DFT results

formula & space group & system & theory & remark & a-axis κ$_{ph}$ within one 100 nm crystallite [W/m·K] & intragranular κ$_{lat}$ along the b axis (grain size 100 nm) [W/m·K] & κ$_L$ ∥ c (within one 100 nm grain) [W/m·K] \\
\hline
trirutile cobalt antimonate & - & 300 K & r²SCAN+U & - & 14 & 14 & 15 \\
hexagonal tungsten bronze-type aluminium fluoride & - & 600 K & r²SCAN & - & 4.9 & 4.5 & 6.5 \\
BaSrMgAs$_2$ & Cmc2$_1$, #36 & 300 K & r²SCAN+rVV10 & - & 2.3 & 1.1 & 1.8 \\
BaZnCl$_4$ & Pbcn, #60 & 300 K & r²SCAN+rVV10 & - & 0.79 & 0.53 & 0.49 \\
Ag$_2$ZnGeTe$_4$ & I-4, #82 & 300 K & r²SCAN+rVV10 & - & 0.85 & 0.85 & 0.73 \\
Cu2CoSiS4 & I-42m & at 600 K & r²SCAN & - & 2.6 & 2.6 & 2.0 \\
CuP4Se4I & Cmce & at 300 K & r²SCAN+rVV10 & - & 1.1 & 0.33 & 0.67 \\
Bi$_3$GaS$_6$ & Cmc2$_1$, #36 & 300 K & r²SCAN+rVV10 & - & 0.58 & 0.48 & 0.69 \\
MgBeS$_2$ & I-42d, #122 & 600 K & r²SCAN & - & 7.4 & 7.4 & 6.3 \\
barium tetragermanate-type BaSi$_4$O$_9$ & P321, #150 & 600 K & r²SCAN & - & 2.0 & 2.0 & 5.6 \\
zinc(II) selenide & R3m, #160 & 300 K & r²SCAN & - & 7.3 & 7.3 & 6.1 \\
SrPtRuO$_6$ & P312, #149 & 300 K & r²SCAN & metallic, and in good metals electrons carry most of the heat; the lattice part leaves out scattering by electrons, so may be too high & 5.2 & 5.2 & 2.1 \\
MnPd$_2$O$_6$ & P-31m, #162 & 600 K & r²SCAN+rVV10 & - & 40 & 40 & 1.9 \\
SrCa$_2$S$_3$ & P-3m1, #164 & 600 K & r²SCAN & - & 3.7 & 3.7 & 2.4 \\
LaCr$_4$Se$_8$ & R-3m, #166 & 300 K & r²SCAN & metallic, and in good metals electrons carry most of the heat; the lattice part leaves out scattering by electrons, so may be too high & 2.3 & 2.3 & 0.91 \\
Nd$_3$NiGaS$_7$ & P6$_3$, #173 & 300 K & r²SCAN & - & 0.98 & 0.98 & 1.7 \\
Bi$_2$SnTe$_4$ & R-3m, #166 & 300 K & r²SCAN+rVV10 & - & 1.2 & 1.2 & 0.42 \\
rhombohedral chromium(III) bromide & - & 600 K & r²SCAN+U+rVV10 & - & 2.2 & 2.2 & 0.34 \\
lanthanum rhodate & Pnma, #62 & 600 K & r²SCAN & - & 2.7 & 2.5 & 2.6 \\
β-beryllium hydroxide & - & 300 K & r²SCAN & - & 8.6 & 9.4 & 7.2 \\
Ca$_2$MnZrO$_6$ & P2$_1$/c, #14 & 600 K & r²SCAN+U & - & 2.9 & 2.7 & 2.8 \\
double perovskite Ca$_2$GaNbO$_6$ & - & 600 K & r²SCAN & - & 2.9 & 2.7 & 2.9 \\
sodium cadmium phosphate & Pnma, #62 & 300 K & r²SCAN & - & 1.6 & 2.6 & 2.1 \\
CuAuAl2O4 & P-6m2 & at 600 K & r²SCAN & - & 14 & 14 & 5.2 \\
SnGeTe$_3$ & P-31m, #162 & 600 K & r²SCAN+rVV10 & metallic, and in good metals electrons carry most of the heat; the lattice part leaves out scattering by electrons, so may be too high & 0.98 & 0.98 & 0.40 \\
CoTiO3 & R-3 & at 600 K & r²SCAN+U & - & 3.9 & 3.9 & 3.6 \\
Be$_2$GeSiN$_4$ & I-4, #82 & 600 K & r²SCAN & - & 20 & 20 & 21 \\
chopinite trimagnesium phosphate & P2$_1$/c, #14 & 300 K & r²SCAN & - & 4.5 & 6.9 & 4.8 \\
low-temperature 2H-barium manganite & - & 600 K & r²SCAN+U & - & 1.2 & 1.2 & 14 \\
CuNb(PO$_4$)$_2$ & P2$_1$/m, #11 & 300 K & r²SCAN & - & 2.4 & 3.2 & 2.2 \\
Mn3AlTe6 & Pm & at 300 K & r²SCAN+rVV10 & metallic, and in good metals electrons carry most of the heat; the lattice part leaves out scattering by electrons, so may be too high & 0.96 & 2.0 & 0.60 \\
CrMoSe$_2$S$_2$ & P-6m2, #187 & 600 K & r²SCAN+rVV10 & - & 18 & 18 & 0.38 \\